Task: estimate the DFT-PBEsol result for Pb$_\text{Mg}$ in MgC$_2$ (magnesium acetylide) (space group P4$_2$/mnm) (1 in 16).
Answer: substitution energy 3.89 eV

Task: estimate the DFT-PBEsol result for As$_\text{Si}$ in D88 Zr$_5$Si$_3$ (1 in 12).
Answer: substitution energy -0.60 eV

Task: estimate the SevenNet-l3i5 (machine-learned potential) result for Zn$_\text{Ag}$ in stannite Ag$_2$CdGeSe$_4$ (space group I$\bar{4}$2m) (1 in 8).
Answer: substitution energy -0.99 eV

Q: What does MS-B86bl give for Ge substituting for Ir in A15 V3Ir (space group Pm-3n) (1 in 8) (remark: doubtful: it includes the strain energy of another functional's geometry)?
A: The substitution energy is 0.87 eV.

Q: What does BEEF-vdW give for Ag substituting for Al (site 1 of 2) in D022 TaAl3 (space group I4/mmm) (1 in 27)?
A: The substitution energy is 1.29 eV.

Q: What does DFT-PBEsol give for Pb$_\text{Al}$ in MnAl$_{12}$ (space group Im$\bar{3}$) (1 in 24)?
A: The substitution energy is 1.41 eV.

Task: estimate the DFT-PBEsol result for N$_\text{O}$ in SrScPO (space group Pmc2$_1$) (1 in 8).
Answer: substitution energy 4.59 eV

Q: What does DFT (LDA) give for Cd$_\text{Ga}$ (site 3 of 6) in Ga$_6$AlP$_3$As$_4$ (space group Cm) (1 in 18) (remark: doubtful: it includes the strain energy of another functional's geometry)?
A: The substitution energy is 1.21 eV.

Task: estimate the SCAN+rVV10 result for Hf$_\text{Sc}$ in ScGeTaO$_6$ (space group P4$_2$nm) (1 in 4) (remark: doubtful: it includes the strain energy of another functional's geometry).
Answer: substitution energy 0.76 eV

Q: What does DFT-PBEsol give for Bi substituting for Ge (site 2 of 6) in PbSi5Ge6 (space group P3m1) (1 in 18)?
A: The substitution energy is 0.99 eV.

Task: estimate the SevenNet-0 (machine-learned potential) result for Ti$_\text{Si}$ in TaSi$_2$ (tantalum disilicide) (space group P3$_2$12) (1 in 18).
Answer: substitution energy 0.04 eV

Task: estimate the DFT-r2SCAN result for Bi$_\text{Ta}$ (next to 2 Mo, 2 Ta and 4 W) in Ta$_3$W$_3$Mo$_2$ (space group Amm2) (1 in 12).
Answer: substitution energy 3.31 eV

Q: What does DFT-HSE06 give for Zn substituting for Ga (site 3 of 4) in Ga7AlSb8 (space group Amm2) (1 in 14) (remark: doubtful: it includes the strain energy of another functional's geometry)?
A: The substitution energy is 0.67 eV.

Q: What does DFT-r2SCAN give for Ru substituting for Fe (site 3 of 5) in Fe5Co3Pt8 (space group Pm) (1 in 10)?
A: The substitution energy is 0.97 eV.

Task: estimate the r2SCAN+rVV10 result for Cu$_\text{Fe}$ in CaIrFeGe$_2$ (space group I$\bar{4}$m2) (1 in 5).
Answer: substitution energy -0.18 eV

Q: What does SevenNet-l3i5 (machine-learned potential) give for I$_\text{Cl}$ in Rb$_2$NbCl$_6$ (space group Fm$\bar{3}$m) (1 in 24)?
A: The substitution energy is 0.97 eV.

Q: What does DFT-HSE06 give for In$_\text{Mg}$ in CaMgCu (space group P2$_1$/c) (1 in 8)?
A: The substitution energy is -0.69 eV.

Q: What does DFT-PBEsol give for Bi substituting for Si (site 4 of 6) in Si8CGe7 (space group Pmm2) (1 in 16)?
A: The substitution energy is 1.40 eV.

Q: What does DFT-r2SCAN give for Nb$_\text{Gd}$ in M-gadolinium tantalate (1 in 4)?
A: The substitution energy is 5.14 eV.

Q: What does DFT-PBEsol give for Nb substituting for V in A15 V3Pd (space group Pm-3n) (1 in 24)?
A: The substitution energy is 0.20 eV.

Q: What does DFT-HSE06 give for Ge$_\text{P}$ (site 7 of 7) in In$_4$Ga$_3$P$_7$ (space group R3m) (1 in 21)?
A: The substitution energy is 1.84 eV.

Task: estimate the DFT-HSE06 result for Se$_\text{N}$ (next to 1 P) in wurtzite-derived Zn$_2$PN$_3$ (1 in 18).
Answer: substitution energy 4.04 eV

Task: estimate the DFT-r2SCAN result for P$_\text{Ga}$ (site 2 of 2) in monoclinic gallium(III) selenide (1 in 12).
Answer: substitution energy 2.62 eV

Task: estimate the rVV10 result for K$_\text{Bi}$ in paraguanajuatite (bismuth(III) selenide) (1 in 14).
Answer: substitution energy 0.09 eV

Q: What does DFT-r2SCAN give for Ge$_\text{Ga}$ (site 1 of 2) in Mg$_3$Ga (space group R$\bar{3}$m) (1 in 8)?
A: The substitution energy is 0.02 eV.

Q: What does DFT-HSE06 give for W$_\text{Mo}$ (next to 3 S and 3 Se) in TaMoS$_3$Se (space group P1) (1 in 4) (remark: doubtful: it includes the strain energy of another functional's geometry)?
A: The substitution energy is 0.23 eV.

Task: estimate the PET-OMat-S (machine-learned potential) result for Hf$_\text{In}$ in In$_2$GaAs$_2$Sb (space group I$\bar{4}$m2) (1 in 10).
Answer: substitution energy 0.26 eV

Task: estimate the r2SCAN+SOC result for Sr$_\text{La}$ in MgLaRhGe$_2$ (space group I$\bar{4}$m2) (1 in 5).
Answer: substitution energy 1.08 eV

Task: estimate the MACE-MPA-0 (machine-learned potential) result for Cd$_\text{Al}$ (5-fold site) in andalusite (Al$_2$SiO$_5$) (1 in 8).
Answer: substitution energy 6.85 eV

Task: estimate the DFT-r2SCAN result for Si$_\text{As}$ in ScZr$_2$As (space group Cmcm) (1 in 6).
Answer: substitution energy 1.10 eV

Task: estimate the DFT-r2SCAN result for P$_\text{N}$ in La$_2$ZnN$_2$ (space group I4/mmm) (1 in 10).
Answer: substitution energy 0.62 eV

Q: What does DFT-PBEsol give for La$_\text{Ba}$ in BaMgAu (space group P$\bar{6}$m2) (1 in 8) (remark: doubtful)?
A: The substitution energy is 0.09 eV.